First-principles data

r²SCAN run on Ag5Pt (space group #189), (10-10) facet, 4.3 Å slab finished: electron work function = 4.4 eV
r²SCAN run on Zr6PS9Te2, atomically thin sheet, long dopant–dopant distance finished: lattice constant a = 12.89 Å, b = 22.59 Å, thickness between the outermost atoms = 3.576 Å, d_min(P–P) = 5.941 Å
r²SCAN+rVV10 run on MoReVO8 (space group #156) finished: theoretical band-gap energy = 0.0 eV
LDA run on AlK2F6, thin film exposing the (10-10) face, film thickness ~10 Å, plane indexed on the ordered lattice, Cs replacing the outermost K atoms finished: electron work function = 7.0 eV
PET-OMAD-S (machine-learned potential) run on AlCuPt2 (space group #123), antimony dopant on a copper site (Sb_{Cu}), 1/8 substitution finished: substitution energy E_sub = 1.3 eV
r²SCAN+rVV10 run on InNi3Mg2 (space group #194), neutral nickel vacancy (V_{Ni}), 36 atoms per supercell finished: DOS near E_F (about ±0.4 eV) = 0.660 states/eV per atom
GGA-PBEsol run on YZrCo2 (space group P4/mmm), (110) surface, 6.8 Å film finished: DOS near E_F (about ±0.2 eV) = 0.936 states/eV per atom, spin polarization near the Fermi level = -5.95 %
PET-MAD-S 1.6 (machine-learned potential) run on WTi2Si2 (space group #127), (100) facet, 9.7 Å slab finished: surface energy per unit area = 2.9 J m-2
HISS+SOC run on In2Au3CuIr2Sc8 (space group #6) finished: DOS near E_F (about ±0.4 eV) = 0.429 states/eV per atom
r²SCAN run on AuRhNb6 (space group #200), neutral niobium on the rhodium site (Nb_{Rh}), 32 atoms per supercell finished: average outward displacement of the defect's nearest neighbors = 0.025 Å, displacement d_max of the most displaced host atom = 0.027 Å
HISS run on AlInO3 (space group #161), (11-20) facet, 10.3 Å slab finished: theoretical direct band gap = 4.387 eV
GGA-PBEsol run on Li3CuCl4 (space group R3m), (11-20) surface, 5.7 Å film finished: theoretical direct band gap = 2.803 eV
r²SCAN run on PdPtCa2 (space group #225), lithium dopant on a palladium site (Li_{Pd}), 1/8 substitution finished: DOS near E_F (about ±0.4 eV) = 0.269 states/eV per atom
r²SCAN run on Ni2TiSi3 (space group #139), (101) facet, 11.0 Å slab finished: mean nearest-neighbour (NN) spacing = 2.274 Å, height difference between the highest and lowest nuclei in the film = 9.753 Å, minimum interatomic distance = 2.135 Å
r²SCAN run on Co2Si (dicobalt silicide) (space group #194) finished: theoretical band-gap energy = 0.0 eV; vs observed: Co2Si (Pnma): band gap = 0 eV (metallic, no gap)
PBEsol+DMFT run on 1T-vanadium disulfide (space group #164) finished: maximum dynamically screened moment of a d shell in the paramagnetic state = 0.453 μB, max. instantaneous d moment = 1.842 μB, quasiparticle mass renormalization = 1.439